Computed values

Crystal & Symmetry & System & Method & Optical reflectivity at a wavelength of 633 nm [%] & −ε′/ε″ (633 nm) & L* colour parameter & Redness (a*) & b* component in CIE L*a*b* color space & Metric chroma (C*) \\
\hline
NiCrO2 & P21/m & wavelength: 633, thickness: 10 & DFT (r2SCAN) & 23 & 0.00 & 58 & 0.00 & -8 & 8 \\